First-principles data

| compound | case | functional | result |
|---|---|---|---|
| Ir(EtCp)(cod) adsorbed on Ir(111) | cod: 1,5-cyclooctadiene | rev-vdW-DF2 | minimum adsorbate–surface C–Ir distance 2.27 angstrom; maximum C–C bond distance in the adsorbate 1.54 angstrom; max. Ir-C bond length (adsorbate) 2.38 angstrom |
| adsorbed CH$_{3}$CCHCCH on Al/Ir-terminated IrAl(110) | - | rev-vdW-DF2 | minimum adsorbate–surface C–Ir distance 2.02 angstrom; minimum adsorbate–surface C–Al distance 2.18 angstrom; maximum C–C bond distance in the adsorbate 1.50 angstrom |